## reaction Al(acac)(CH3)* → Al(acac)* + CH3* on Rh(111), acac: acetylacetonate
harmonic transition-state theory on rev-vdW-DF2 results
remark: this method missed its lab check on barriers
lg(k_fwd/s⁻¹) at 200 °C: 5.5
lg(k_fwd/s⁻¹) at 300 °C: 6.7
lg(k_fwd/s⁻¹) at 400 °C: 7.5
log10 of the reverse rate coefficient in s⁻¹ per surface site at 300 °C, for unit coverages of the reacting species: 8.0

## OH-terminated amorphous Al2O3 (7.2 OH nm⁻²), Si atom (in C3H9Si; bonded to 3 C, and to O of the surface) of reacted SiMe3Cl (split into C3H9Si (on O) and Cl (with no bond to the surface)), at a coverage of 0.90/nm²
HSE06 ΔSCF on r2SCAN+rVV10 geometries results
remark: its lab check passed, but had no case like this; one small patch, and a learned potential made the glass; the surface is metastable, as it has a lower form; other products may be lower
Si 2p3/2 binding energy (referenced to the vacuum level of the adsorbate-free surface, calibrated to one measured line): 105.70 eV

## loss of one H atom from adsorbed CH2CHCHC to the Ru(10-11) surface, leaving CHCHCHC* and H*
r2SCAN+rVV10//rev-vdW-DF2 results
remark: not checked against measurements
reaction energy with each species adsorbed separately: -0.50 eV

## freestanding polar orthorhombic (Pmn2_1) HfO2 (011) slab with 4 cation layers, bare slab, face polarity assigned from the unrelaxed cut, indices in the 3.4 × 5.1 × 3.8 Å basis
PBEsol on r2SCAN+rVV10 geometries results
remark: not checked against measurements; the film left that phase as it relaxed, and what it became depends on the search
slab energy in excess of the bulk crystal divided by the total area of both surfaces: 0.938 J m⁻²
ΔE_tot w.r.t. the bulk P21/c phase: 433.1 meV per cation
electron potential energy in vacuum outside the positive polar surface minus that outside the negative one: 0.00 eV

## silicon (100) surface (2×1) whose dimers each carry one hydrogen atom and one OH group, with all the groups on the same side of the row, surface O atom (bonded to Si, and to Si of the adsorbate; level with the adsorbate-free surface's top heavy atom) beside the adsorbed product of the step O-H* + SiMe3(NMe2) → O-SiMe3* + HNMe2, at a coverage of 0.85/nm²
r2SCAN ΔSCF on r2SCAN+rVV10 geometries results
remark: its lab check passed, but had no case like this; the product may have lower forms
O 1s binding energy (referenced to the vacuum level of the adsorbate-free surface, calibrated to one measured line): 535.75 eV

## GaN (gallium mononitride) (space group P63mc, no. 186), interstitial H atom at the (11-20) PSF, 1/2[1-101] shift, net charge +1 in units of the elementary charge
PBEsol on r2SCAN geometries results
remark: not checked against measurements
E_seg at the most favorable fault site, negative for attraction to the fault: -1.053 eV

## dissociation of adsorbed SiH2SiH2 into 2 adsorbed SiH2 on Ru/Si-terminated CsCl-type RuSi(110)
rev-vdW-DF2 results
remark: this method missed its lab check; a bond is so stretched that an adsorbate may be little more than its pieces
forward activation barrier from the adsorbed reactant: 0.72 eV

## dissociative electron attachment to gas-phase SO2Br yielding SO2⁻ + Br
r2SCAN-D4//ωB97X-D3(BJ) results
remark: not checked against measurements
thermodynamic threshold energy at 0 K: -0.82 eV

## oxidation of the In–P bond in the InP cluster model InCl2(H2O)-PH2 by H2O2 in aqueous solution, microsolvated by 3 additional H2O, etchant at 1 M, multistep oxidative route, not the lowest identified
PBE0-D3(BJ)/SMD//B3LYP-D4 results
remark: this method missed its lab check; the metal has fewer neighbors than in many solids, so may react far more easily than its film; the metal may hold too few waters; ωB97M-V's barriers on metals are below measured ones
Gibbs free energy barrier at 25 °C (largest rise from the reactants or any preceding minimum): 98.7 kJ/mol

## InCl(PH3)⁺ + Cl + 2e⁻ channel in electron ionization of gaseous InCl2(PH3)
B2GP-PLYP-D3(BJ)//ωB97X-D3(BJ) results
remark: not checked against measurements
thermodynamic threshold energy at 0 K: 10.31 eV

## the coincidence interface of Ru(0001) with bcc Ta(110), matched at 6:5 surface cells, rotated by 19.5°, Ta strained by 0.2% and -1.8%
RPBE results
remark: the same calculation in r2SCAN missed its lab check; an idealized interface
interfacial adhesion energy: 4.46 J m⁻²

## the reaction AlH(CH3)2F* → AlH(CH3)2* + F* on Al/Ir-terminated IrAl(110)
optB88-vdW//rev-vdW-DF2 results
remark: the same calculation in rev-vdW-DF2 missed its lab check; a bond is so stretched that an adsorbate may be little more than its pieces
forward activation barrier from the adsorbed reactant: 1.02 eV